HSE06 run on TlGaO2 (thallium gallium oxide) (C2, monoclinic) finished: calculated least direct gap = 3.30 eV